DFT results

Compound	Space group	Case	Functional	Result
Mo$_{13}$Ti$_{3}$	Amm2	-	PBEsol+DMFT at 600 K with a fixed double counting, paramagnetic	DMFT bandgap E$_{g}$ in the PM phase 0.0 eV; DMFT mass enhancement 1/Z 1.10; DMFT Sommerfeld coefficient per mole of formula units 24.0 mJ/(mol K²); maximum instantaneous local moment along a single axis (DMFT) 1.75 Bohr magnetons; largest dynamically screened local magnetic moment along a single axis in the paramagnetic phase (DMFT) 0.10 Bohr magnetons
SnPdCa	Pnma	-	r²SCAN+DMFT at 600 K with a fixed double counting, paramagnetic	DMFT bandgap E$_{g}$ in the PM phase 0.0 eV; DMFT mass enhancement 1/Z 1.01; DMFT Sommerfeld coefficient per mole of formula units 2.3 mJ/(mol K²); maximum instantaneous local moment along a single axis (DMFT) 0.59 Bohr magnetons; largest dynamically screened local magnetic moment along a single axis in the paramagnetic phase (DMFT) 0.01 Bohr magnetons
AlCrSi$_{2}$	Cmcm	double counting: fixed, bands: pbesol, kelvin: 600	PBEsol+DMFT at 600 K with a fixed double counting, paramagnetic	DMFT bandgap E$_{g}$ in the PM phase 0.0 eV; DMFT mass enhancement 1/Z 1.17; DMFT Sommerfeld coefficient per mole of formula units 4.7 mJ/(mol K²); largest dynamically screened local magnetic moment along a single axis in the paramagnetic phase (DMFT) 0.17 Bohr magnetons; maximum instantaneous local moment along a single axis (DMFT) 1.82 Bohr magnetons
Al$_{2}$RhFe	I4/mmm	double counting: fixed, bands: r2scan, kelvin: 600	r²SCAN+DMFT at 600 K with a fixed double counting, paramagnetic	DMFT bandgap E$_{g}$ in the PM phase 0.0 eV; largest dynamically screened local magnetic moment along a single axis in the paramagnetic phase (DMFT) 0.55 Bohr magnetons; maximum instantaneous local moment along a single axis (DMFT) 1.67 Bohr magnetons
Co2NbSn	I4/mmm	double counting: fixed, bands: pbesol, kelvin: 600	PBEsol+DMFT at 600 K with a fixed double counting, paramagnetic	DMFT bandgap E$_{g}$ in the PM phase 0.0 eV; DMFT mass enhancement 1/Z 1.80; DMFT Sommerfeld coefficient per mole of formula units 26.9 mJ/(mol K²); largest dynamically screened local magnetic moment along a single axis in the paramagnetic phase (DMFT) 0.50 Bohr magnetons; maximum instantaneous local moment along a single axis (DMFT) 1.70 Bohr magnetons
BeMn$_{7}$Zr$_{4}$	P$\bar{3}$m1	double counting: fixed, bands: r2scan, kelvin: 600	r²SCAN+DMFT at 600 K with a fixed double counting, paramagnetic	DMFT bandgap E$_{g}$ in the PM phase 0.0 eV; largest dynamically screened local magnetic moment along a single axis in the paramagnetic phase (DMFT) 1.32 Bohr magnetons; maximum instantaneous local moment along a single axis (DMFT) 2.48 Bohr magnetons
Ga$_{4}$CoMn	P4/mmm	double counting: fixed, bands: pbesol, kelvin: 600	PBEsol+DMFT at 600 K with a fixed double counting, paramagnetic	DMFT bandgap E$_{g}$ in the PM phase 0.0 eV; DMFT local moment m$_{loc}$ on long timescales 2.50 Bohr magnetons; equal-time local moment from DMFT 2.95 Bohr magnetons
Al$_{2}$NiFe	P4/mmm	double counting: fixed, kelvin: 600	PBEsol+DMFT at 600 K with a fixed double counting, paramagnetic	DMFT bandgap E$_{g}$ in the PM phase 0.0 eV; DMFT mass enhancement 1/Z 1.40; DMFT Sommerfeld coefficient per mole of formula units 5.4 mJ/(mol K²); largest dynamically screened local magnetic moment along a single axis in the paramagnetic phase (DMFT) 0.30 Bohr magnetons; maximum instantaneous local moment along a single axis (DMFT) 1.66 Bohr magnetons
RuCoS$_{4}$	P2$_{1}$/c	j: 0.44, double counting: fixed, bands: r2scan, kelvin: 600	r²SCAN+DMFT at 600 K with J = 0.44 eV and a fixed double counting, paramagnetic	DMFT bandgap E$_{g}$ in the PM phase 0.0 eV; largest dynamically screened local magnetic moment along a single axis in the paramagnetic phase (DMFT) 0.69 Bohr magnetons; maximum instantaneous local moment along a single axis (DMFT) 1.37 Bohr magnetons
Zr2Ti6CrMn6Fe9	R-3m	double counting: fixed, bands: pbesol, kelvin: 600	PBEsol+DMFT at 600 K with a fixed double counting, paramagnetic	DMFT bandgap E$_{g}$ in the PM phase 0.0 eV; DMFT mass enhancement 1/Z 2.05; DMFT Sommerfeld coefficient per mole of formula units 211.0 mJ/(mol K²); largest dynamically screened local magnetic moment along a single axis in the paramagnetic phase (DMFT) 1.08 Bohr magnetons; maximum instantaneous local moment along a single axis (DMFT) 2.34 Bohr magnetons
Ti4MnInGaAl	Pmmm	double counting: fixed, bands: r2scan, kelvin: 600	r²SCAN+DMFT at 600 K with a fixed double counting, paramagnetic	DMFT bandgap E$_{g}$ in the PM phase 0.0 eV; largest dynamically screened local magnetic moment along a single axis in the paramagnetic phase (DMFT) 0.93 Bohr magnetons; maximum instantaneous local moment along a single axis (DMFT) 2.09 Bohr magnetons
Fe$_{3}$Nb$_{2}$Ge	P6$_{3}$/mmc	double counting: fixed, bands: r2scan, kelvin: 600	r²SCAN+DMFT at 600 K with a fixed double counting, paramagnetic	DMFT bandgap E$_{g}$ in the PM phase 0.0 eV; largest dynamically screened local magnetic moment along a single axis in the paramagnetic phase (DMFT) 1.02 Bohr magnetons; maximum instantaneous local moment along a single axis (DMFT) 2.00 Bohr magnetons
CrTiHfC	P4mm	double counting: fixed, bands: pbesol, kelvin: 600	PBEsol+DMFT at 600 K with a fixed double counting, paramagnetic	DMFT bandgap E$_{g}$ in the PM phase 0.0 eV; largest dynamically screened local magnetic moment along a single axis in the paramagnetic phase (DMFT) 2.68 Bohr magnetons; maximum instantaneous local moment along a single axis (DMFT) 3.15 Bohr magnetons
GaNi$_{6}$Co	P$\bar{6}$m2	double counting: fixed, bands: pbesol, kelvin: 600	PBEsol+DMFT at 600 K with a fixed double counting, paramagnetic	DMFT bandgap E$_{g}$ in the PM phase 0.0 eV; DMFT mass enhancement 1/Z 1.94; DMFT Sommerfeld coefficient per mole of formula units 69.7 mJ/(mol K²); largest dynamically screened local magnetic moment along a single axis in the paramagnetic phase (DMFT) 0.93 Bohr magnetons; maximum instantaneous local moment along a single axis (DMFT) 1.66 Bohr magnetons
In$_{3}$Pd$_{11}$Co$_{2}$S$_{2}$	I4/mmm	double counting: fixed, bands: pbesol, kelvin: 600	PBEsol+DMFT at 600 K with a fixed double counting, paramagnetic	DMFT bandgap E$_{g}$ in the PM phase 0.0 eV; DMFT mass enhancement 1/Z 1.48; DMFT Sommerfeld coefficient per mole of formula units 32.7 mJ/(mol K²); largest dynamically screened local magnetic moment along a single axis in the paramagnetic phase (DMFT) 0.56 Bohr magnetons; maximum instantaneous local moment along a single axis (DMFT) 1.55 Bohr magnetons
SnCr$_{6}$Ti$_{6}$Ge$_{5}$	P$\bar{6}$2m	double counting: fixed, bands: r2scan, kelvin: 600	r²SCAN+DMFT at 600 K with a fixed double counting, paramagnetic	DMFT bandgap E$_{g}$ in the PM phase 0.0 eV; largest dynamically screened local magnetic moment along a single axis in the paramagnetic phase (DMFT) 1.48 Bohr magnetons; maximum instantaneous local moment along a single axis (DMFT) 2.48 Bohr magnetons